{"formula": "LiCo15(TeO3)8F16", "sg": "P1", "xc": "r²SCAN+U", "compression modulus [GPa]": 78}
{"formula": "Ag3SbS4", "sg": "C2", "xc": "a fit to the RPA's screening (on r²SCAN's bands)", "screening parameter μ [Å⁻¹]": 1.25}
{"formula": "LiNbF6", "sg": "P-31c", "xc": "optB86b-vdW", "net magnetic moment μ [μB/atom]": 0.00}
{"formula": "MgCd3Sb8Si2Br16", "sg": "P3m1", "case": "(10-13) surface", "xc": "r²SCAN+rVV10", "remark": "may be polar", "specific surface energy [J m⁻²]": 0.29}
{"formula": "KSr2Ca2N2ClF2", "sg": "R3m", "case": "(0001) surface", "xc": "DFT-r2SCAN", "remark": "may be polar", "specific surface energy [J m⁻²]": 0.61}
{"formula": "perovskite-type YRh3B", "case": "(111) surface", "xc": "DFT-PBEsol", "specific surface energy [J m⁻²]": 2.36}
{"formula": "AgTiO2F", "sg": "Ima2", "xc": "DD-RSH-CAM with spin-orbit coupling", "calculated VBM–CBM gap [eV]": 4.22}
{"formula": "Li2Rh3Sn", "sg": "P-3m1", "case": "(10-10) surface", "xc": "r²SCAN+rVV10", "WF [eV]": 3.73}